We ran PBEsol on CoNiSi₃V (R3m) (+2.25% strain applied along the [1-100] axis) (remark: doubtful: differences from other cells or methods may come from unequal k-meshes, smearings or other settings) and found that its reflectance at 589 nm is 51.73 %, its refractive index at 589 nm is 4.571 and its extinction coefficient at 589 nm is 2.616.

When CaSc2Pt3 (P4/mmm) is calculated with LDA, the density of states within about 0.2 eV of the Fermi level is 0.552 states/eV per atom.

We ran r²SCAN on IrSb (F-43m) and found that its density is 10.30 g/cm³, its mean distance to the nearest neighbour is 2.542 Å, its lattice constant a is 5.872 Å and its shortest distance from Ir to another atom is 2.542 Å.

When Ge₂O₆Ti (P-31m) (keeping the ZrGe₂O₆ lattice) is calculated with r²SCAN, the shear modulus (Hill average) is 116.3 GPa, the Young's modulus (Hill average) is 282.6 GPa, the elastic constant C11 is 346.3 GPa, the elastic constant C12 is 123.5 GPa and the elastic constant C13 is 75.00 GPa.

When CGe₃Si₂Sn₂ (Cmm2) is calculated with revTPSS (remark: doubtful: it includes the strain energy of another functional's geometry), the formation energy is 0.30 eV/atom.

When La2Ni4CoSi3 (P-4m2) is calculated with SevenNet-l3i5 (machine-learned potential) (remark: without LO-TO splitting), the highest zone-center phonon is 322 cm-1.

When BaCa2Ag2Ga2 (R-3m) is calculated with vdW-DF (remark: doubtful: it relaxed to a cell whose proportions differ from the given one's by over 8%), the volume is 30.0 Å³/atom.

When tetragonal scheelite lutetium niobate ((001) biaxial strain, ε = +0.8%) is calculated with r²SCAN, the volume is 12.1 Å³/atom.